t-phase HfO<sub>2</sub> (P42/nmc) with 6.25% Gd (cation-site basis) and 1.56% compensating O vacancies (O-site basis), coherent with the (001) plane of the polar phase at +2% biaxial strain, in its own most stable orientation, one SQS supercell (Hf<sub>30</sub>Gd<sub>2</sub>O<sub>63</sub>) by HSE06 on r2SCAN+rVV10 geometries (remark: the same calculation in r2SCAN+rVV10 missed its lab check; the tetragonal cell is distorted, and is tetragonal only on average) => total energy relative to the ferroelectric orthorhombic (Pca2_1) film 4.6 meV per formula unit
polar Pca2₁ phase of ZrO<sub>2</sub> with 6.25 cat.% Sr and compensating vacancies on 3.12% of O sites, coherent with the (111) plane of the polar phase at 0% biaxial strain, in its own most stable orientation, one SQS supercell (Zr<sub>30</sub>Sr<sub>2</sub>O<sub>62</sub>) by HSE06 on r2SCAN+rVV10 geometries (remark: not checked against measurements) => total energy relative to the ferroelectric orthorhombic (Pca2_1) film 0.0 meV per formula unit
t-phase HfO<sub>2</sub> (P42/nmc) with 3.12% Be (cation-site basis) and 1.56% compensating O vacancies (O-site basis), coherent with the (111) plane of the polar phase at -2% biaxial strain, in its own most stable orientation, one SQS supercell (Hf<sub>31</sub>BeO<sub>63</sub>) by GGA-PBEsol (remark: the same calculation in r2SCAN+rVV10 missed its lab check; the tetragonal cell is distorted, and is tetragonal only on average) => total energy relative to the ferroelectric orthorhombic (Pca2_1) film -5.8 meV per formula unit
vacancy-compensated N-doped ZrO<sub>2</sub> (monoclinic, P21/c) with 3.12% N on anion sites and 1.56% vacancies on O sites, pseudomorphic to the polar phase's (111) plane biaxially strained by 0%, adopting its own minimum-energy orientation, Zr<sub>32</sub>O<sub>61</sub>N<sub>2</sub> cell by GGA-PBEsol (remark: not checked against measurements; the monoclinic phase is strongly distorted) => total energy relative to the ferroelectric orthorhombic (Pca2_1) film 35.3 meV per formula unit
polar Pca2₁ Hf<sub>0.5</sub>Zr<sub>0.5</sub>O<sub>2</sub> with anion-site N at 3.12% and charge-compensating O vacancies at 1.56% of the O sites, coherent with the (001) plane of the polar phase at 0% biaxial strain, in its own most stable orientation, one SQS supercell (Hf<sub>16</sub>Zr<sub>16</sub>O<sub>61</sub>N<sub>2</sub>) by DFT-LDA (remark: not checked against measurements) => total energy relative to the ferroelectric orthorhombic (Pca2_1) film 0.0 meV per formula unit
antipolar orthorhombic (Pbca) HfO2 with Y on 12.5% of the cation sites and compensating vacancies on 3.12% of the O sites, clamped to the polar phase's (001) plane at -2% biaxial strain, in its own lowest orientation, one quasi-random Hf28Y4O62 cell by r2SCAN+rVV10 (remark: not checked against measurements) => total energy relative to the ferroelectric orthorhombic (Pca2_1) film -36.6 meV per formula unit
polar orthorhombic (Pca21) ZrO2 with Al on 6.25% of the cation sites and Ta on 6.25% of the cation sites, clamped to the polar phase's (001) plane at -2% biaxial strain, in its own lowest orientation, one quasi-random Zr28Al2Ta2O64 cell by HSE06 on r2SCAN+rVV10 geometries (remark: not checked against measurements) => total energy relative to the ferroelectric orthorhombic (Pca2_1) film -12.5 meV per formula unit
polar Pca2₁ phase of HfO<sub>2</sub> with 12.5 cat.% Gd and compensating vacancies on 3.12% of O sites, coherent with the (001) plane of the polar phase at 0% biaxial strain, in its own most stable orientation, one SQS supercell (Hf<sub>28</sub>Gd<sub>4</sub>O<sub>62</sub>) by r2SCAN+rVV10 (remark: not checked against measurements) => total energy relative to the ferroelectric orthorhombic (Pca2_1) film 0.0 meV per formula unit